Simulation summary

| formula | system | theory | remark | result |
|---|---|---|---|---|
| an O vacancy near the interface of amorphous Al2O3 on monolayer MoS2 | 3.7 Å into the amorphous Al2O3 from interface 1, total charge +1, reaction: H in the O vacancy → the vacancy + H on a nearby anion | r2SCAN+rVV10 | one path at one site in one model; not checked against measurements | forward barrier 3.05 eV; reverse barrier 0.22 eV; reaction energy (final less initial state) 2.83 eV |
| Si dangling bond back-bonded to three C atoms near the SiO$_2$/4H-SiC(1-100) interface | 0.2 Å into the 4H-SiC from interface 1, total charge 0, reaction: Si• + HF → Si-F + H | LC-ωPBE | one path at one site in one model; the released atom ends up bonded, not free; a higher saddle may be missing; not checked against measurements | forward barrier 1.07 eV |